Cd_Al at the 180° domain wall parallel to (11-20) in hexagonal wurtzite AlN, a-plane (armchair) inversion domain boundary, q = -1, one defect in every 107 Å² of boundary, no bowing during motion | LDA on r2SCAN+rVV10 geometries (remark: not checked against measurements; uncorrected for its images' field, which can attract the wall) | barrier for the wall to step through the defect (easier direction) 1.883 eV | barrier for the wall to step through the defect (harder direction) 1.883 eV | highest overall climb for the wall to pass the defect (easier direction) 2.167 eV | highest overall climb for the wall to pass the defect (harder direction) 2.168 eV